{"compound": "Li₄H", "space_group": "#166", "method": "r²SCAN", "net moment [μB/atom]": 0.0}
{"compound": "Li3Be2I7", "space_group": "C2/m", "method": "r2SCAN+rVV10", "energy of formation [eV/atom]": -1.0}
{"compound": "Zr₂ZnGa₅", "space_group": "#139", "method": "r²SCAN", "resistivity at 300 K of a square wire 8 nm wide in r2SCAN [μΩ cm]": 28.0}
{"compound": "potassium magnesium phosphate", "space_group": "#33", "method": "HSE06", "calculated least direct gap [eV]": 6.49}
{"compound": "Li₂ThF₆", "space_group": "#225", "method": "HSE06", "net moment [μB/atom]": 0.0}
{"compound": "NaLi(BF₄)₂", "space_group": "#119", "method": "r²SCAN", "net moment [μB/atom]": 0.0}
{"compound": "SrSn₄Te₅", "space_group": "#87", "method": "r2SCAN+rVV10", "energy of formation [eV/atom]": -0.6}
{"compound": "diphosphorus trisulfide", "space_group": "#5", "method": "r2SCAN, of the electrons alone", "birefringence": 0.660, "refractive index": 2.392}
{"compound": "Na₅Li₃O₄", "space_group": "#111", "method": "vdW-DF3-opt2", "density [g/cm³]": 2.49}
{"compound": "MgSiTe₅", "space_group": "#82", "method": "DD-RSH-CAM with spin-orbit coupling", "calculated excess of the least direct gap over the band gap by DD-RSH-CAM [eV]": 0.06}
{"compound": "GaSCl", "space_group": "#58", "method": "r2SCAN+D4 with independent particles and HSE06's gap", "Abbe number": 24.6}
{"compound": "GeSiAs₂", "space_group": "#194", "method": "HSE06", "calculated band gap [eV]": 0.6}
{"compound": "Li₃PdHF₂", "space_group": "#99", "method": "r²SCAN", "calculated band gap [eV]": 0.0}
{"compound": "NaCa₂SiN₃", "space_group": "#12", "method": "r²SCAN", "volume [Å³/atom]": 13}
{"compound": "lanthanum(III) chloride", "space_group": "#221", "method": "r2SCAN+rVV10", "net moment [μB/atom]": 0.0}
{"compound": "LaNi2Al4Si", "space_group": "Immm", "method": "PBEsol", "density [g/cm³]": 4.99, "states at Fermi level [per eV per atom]": 0.33}
{"compound": "MgBe2P2", "space_group": "P-3m1", "method": "HSE06", "calculated band gap [eV]": 1.3}
{"compound": "Bi₂GeTe₄", "space_group": "#160", "method": "rev-vdW-DF2", "calculated band gap [eV]": 0.3, "experiment": "Bi2GeTe4 (R-3m): band gap = 0.18 eV"}
{"compound": "Cu₄TiTe₄", "space_group": "#215", "method": "a calculation of effective masses (r2SCAN on HSE06's structure, without spin-orbit coupling)", "hole mass in the lightest direction [mₑ]": 0.757, "hole mass in the heaviest direction [mₑ]": 0.757, "holes' distance to the next band at their edge [eV]": 0.00}
{"compound": "K₆Ti₂O₇", "space_group": "#14", "method": "r2SCAN+rVV10", "net moment [μB/atom]": 0.0}
{"compound": "NiSiP4", "space_group": "P2/m", "method": "r²SCAN", "net moment [μB/atom]": 0.0}
{"compound": "Na2Zn(N3)4", "space_group": "I-42m", "method": "r²SCAN", "density [g/cm³]": 2.17, "energy above competing phases [meV/atom]": 218, "cohesive energy [eV/atom]": 3.93}
{"compound": "Li₄HgP₂", "space_group": "#160", "method": "r²SCAN", "bulk modulus [GPa]": 50}
{"compound": "MgRuAs", "space_group": "#129", "method": "a learned potential, quasi-harmonic to first order, on a structure that the potential relaxed and DFT didn't", "mean linear thermal expansion at 300 K by a learned potential [10⁻⁶/K]": 10.0, "mean Grüneisen parameter at 300 K by a learned potential": 1.52, "thermal pressure coefficient at 300 K by a learned potential [MPa/K]": 3.45, "thermal expansion along a at 300 K by a learned potential [10⁻⁶/K]": 5.6, "thermal expansion along b at 300 K by a learned potential [10⁻⁶/K]": 5.6, "thermal expansion along c at 300 K by a learned potential [10⁻⁶/K]": 18.9}